Calculated properties

With HISS, we obtain for near-interface N_O in an a-Al2O3/a-InGaZnO4 stack (in the amorphous InGaZnO4, 0.6 Å away from interface 2) (remark: one site in one model; shallow levels aren't counted; includes a wider rearrangement of the stack; a more oxidized form may be more stable; its depth differs with its charge) a stable charge with the Fermi level at the VBM of amorphous InGaZnO4 of 5 e and a stable charge with the Fermi level at the CBM of amorphous InGaZnO4 of -1 e.